At the r2SCAN level, Mg12PdCu6 (Im-3) shows an interband part of Im ε(ω) at a photon energy of 3 eV of 4.6 and an interband part of Im ε(ω) at a photon energy of 5 eV of 2.6. According to r2SCAN, Zr5TiIr6 (C2/m) has an interband part of Im ε(ω) at a photon energy of 3 eV of 19 and an interband part of Im ε(ω) at a photon energy of 5 eV of 16. At the r2SCAN level, Ca4Pd3 (C2/m) shows an interband part of Im ε(ω) at a photon energy of 3 eV of 5.2 and an interband part of Im ε(ω) at a photon energy of 5 eV of 3.8. At the r2SCAN+rVV10 level, Ba3Bi2F (Cmcm) shows an interband part of Im ε(ω) at a photon energy of 3 eV of 7.9 and an interband part of Im ε(ω) at a photon energy of 5 eV of 5.6. According to r2SCAN, Ag2ZnGa5 (C2/m) has an interband part of Im ε(ω) at a photon energy of 3 eV of 9.5 and an interband part of Im ε(ω) at a photon energy of 5 eV of 2.7. According to r2SCAN, Ag6SiO4(SeO4) (I41/amd) has an interband part of Im ε(ω) at a photon energy of 0.5 eV of 0.01, an interband part of Im ε(ω) at a photon energy of 0.75 eV of 0.09, an interband part of Im ε(ω) at a photon energy of 1 eV of 0.16, an interband part of Im ε(ω) at a photon energy of 1.25 eV of 0.64, an interband part of Im ε(ω) at a photon energy of 1.5 eV of 1.4 and an interband part of Im ε(ω) at a photon energy of 2 eV of 0.79. At the r2SCAN level, Ba2AgAu6Ga (R-3m) shows an interband part of Im ε(ω) at a photon energy of 0.5 eV of 23, an interband part of Im ε(ω) at a photon energy of 0.75 eV of 31, an interband part of Im ε(ω) at a photon energy of 1 eV of 35, an interband part of Im ε(ω) at a photon energy of 1.25 eV of 23, an interband part of Im ε(ω) at a photon energy of 1.5 eV of 17 and an interband part of Im ε(ω) at a photon energy of 2 eV of 17. At the r2SCAN level, CaPd5Ge2 (Immm) shows an interband part of Im ε(ω) at a photon energy of 3 eV of 9.2 and an interband part of Im ε(ω) at a photon energy of 5 eV of 5.1. At the r2SCAN level, Zr3Zn2 (P4/mmm) shows an interband part of Im ε(ω) at a photon energy of 0.5 eV of 53, an interband part of Im ε(ω) at a photon energy of 0.75 eV of 54, an interband part of Im ε(ω) at a photon energy of 1 eV of 31, an interband part of Im ε(ω) at a photon energy of 1.25 eV of 26, an interband part of Im ε(ω) at a photon energy of 1.5 eV of 25 and an interband part of Im ε(ω) at a photon energy of 2 eV of 25. At the r2SCAN level, La2TiIr3Si4 (P-4m2) shows an interband part of Im ε(ω) at a photon energy of 3 eV of 11 and an interband part of Im ε(ω) at a photon energy of 5 eV of 8.2. At the r2SCAN level, Nb2VPt (P42/mmc) shows an interband part of Im ε(ω) at a photon energy of 0.5 eV of 119, an interband part of Im ε(ω) at a photon energy of 0.75 eV of 76, an interband part of Im ε(ω) at a photon energy of 1 eV of 65, an interband part of Im ε(ω) at a photon energy of 1.25 eV of 52, an interband part of Im ε(ω) at a photon energy of 1.5 eV of 47 and an interband part of Im ε(ω) at a photon energy of 2 eV of 34. At the r2SCAN level, NbPt5Al (P4/mmm) shows an interband part of Im ε(ω) at a photon energy of 0.5 eV of 8.2, an interband part of Im ε(ω) at a photon energy of 0.75 eV of 11, an interband part of Im ε(ω) at a photon energy of 1 eV of 25, an interband part of Im ε(ω) at a photon energy of 1.25 eV of 31, an interband part of Im ε(ω) at a photon energy of 1.5 eV of 35 and an interband part of Im ε(ω) at a photon energy of 2 eV of 33. At the r2SCAN level, Sc2HfRh3 (Cmmm) shows an interband part of Im ε(ω) at a photon energy of 0.5 eV of 53, an interband part of Im ε(ω) at a photon energy of 0.75 eV of 22, an interband part of Im ε(ω) at a photon energy of 1 eV of 15, an interband part of Im ε(ω) at a photon energy of 1.25 eV of 15, an interband part of Im ε(ω) at a photon energy of 1.5 eV of 14 and an interband part of Im ε(ω) at a photon energy of 2 eV of 9.9. According to r2SCAN, Cu8Ge2Si (Immm) has an interband part of Im ε(ω) at a photon energy of 0.5 eV of 74, an interband part of Im ε(ω) at a photon energy of 0.75 eV of 56, an interband part of Im ε(ω) at a photon energy of 1 eV of 42, an interband part of Im ε(ω) at a photon energy of 1.25 eV of 24, an interband part of Im ε(ω) at a photon energy of 1.5 eV of 14 and an interband part of Im ε(ω) at a photon energy of 2 eV of 8.0. According to r2SCAN, Pd5GeAs (P4/mmm) has an interband part of Im ε(ω) at a photon energy of 0.5 eV of 32, an interband part of Im ε(ω) at a photon energy of 0.75 eV of 35, an interband part of Im ε(ω) at a photon energy of 1 eV of 40, an interband part of Im ε(ω) at a photon energy of 1.25 eV of 31, an interband part of Im ε(ω) at a photon energy of 1.5 eV of 34 and an interband part of Im ε(ω) at a photon energy of 2 eV of 30. According to r2SCAN, La2Au4Sn3Ge (P-4m2) has an interband part of Im ε(ω) at a photon energy of 0.5 eV of 62, an interband part of Im ε(ω) at a photon energy of 0.75 eV of 42, an interband part of Im ε(ω) at a photon energy of 1 eV of 30, an interband part of Im ε(ω) at a photon energy of 1.25 eV of 21, an interband part of Im ε(ω) at a photon energy of 1.5 eV of 22 and an interband part of Im ε(ω) at a photon energy of 2 eV of 21. At the r2SCAN level, Sc2RhGa (Fm-3m) shows an interband part of Im ε(ω) at a photon energy of 0.5 eV of 63, an interband part of Im ε(ω) at a photon energy of 0.75 eV of 48, an interband part of Im ε(ω) at a photon energy of 1 eV of 16, an interband part of Im ε(ω) at a photon energy of 1.25 eV of 8.5, an interband part of Im ε(ω) at a photon energy of 1.5 eV of 7.2 and an interband part of Im ε(ω) at a photon energy of 2 eV of 5.7. At the r2SCAN level, La2MgIr4Sb3 (P-4m2) shows an interband part of Im ε(ω) at a photon energy of 0.5 eV of 43, an interband part of Im ε(ω) at a photon energy of 0.75 eV of 34, an interband part of Im ε(ω) at a photon energy of 1 eV of 27, an interband part of Im ε(ω) at a photon energy of 1.25 eV of 20, an interband part of Im ε(ω) at a photon energy of 1.5 eV of 16 and an interband part of Im ε(ω) at a photon energy of 2 eV of 16. According to r2SCAN+rVV10, Ca2ZnBi2 (Ibam) has an interband part of Im ε(ω) at a photon energy of 0.5 eV of 2.3, an interband part of Im ε(ω) at a photon energy of 0.75 eV of 1.3, an interband part of Im ε(ω) at a photon energy of 1 eV of 1.3, an interband part of Im ε(ω) at a photon energy of 1.25 eV of 1.7, an interband part of Im ε(ω) at a photon energy of 1.5 eV of 4.3 and an interband part of Im ε(ω) at a photon energy of 2 eV of 14. According to r2SCAN, Y4Ir2Au (R-3m) has an interband part of Im ε(ω) at a photon energy of 3 eV of 9.0 and an interband part of Im ε(ω) at a photon energy of 5 eV of 11. At the r2SCAN level, CoPd6Cu (P4/mmm) shows an interband part of Im ε(ω) at a photon energy of 3 eV of 10 and an interband part of Im ε(ω) at a photon energy of 5 eV of 5.2. At the r2SCAN level, V3AuC2 (P63/mmc) shows an interband part of Im ε(ω) at a photon energy of 3 eV of 11 and an interband part of Im ε(ω) at a photon energy of 5 eV of 12. At the r2SCAN level, Nb2VW8 (C2/m) shows an interband part of Im ε(ω) at a photon energy of 3 eV of 21 and an interband part of Im ε(ω) at a photon energy of 5 eV of 23. At the r2SCAN level, BaRh2P2 (C2/c) shows an interband part of Im ε(ω) at a photon energy of 0.5 eV of 35, an interband part of Im ε(ω) at a photon energy of 0.75 eV of 28, an interband part of Im ε(ω) at a photon energy of 1 eV of 26, an interband part of Im ε(ω) at a photon energy of 1.25 eV of 27, an interband part of Im ε(ω) at a photon energy of 1.5 eV of 23 and an interband part of Im ε(ω) at a photon energy of 2 eV of 14.